Simulation summary

Ga2AlN3 (Fmm2) / LDA (remark: doubtful: it includes the strain energy of another functional's geometry) / formation energy -0.55 eV per atom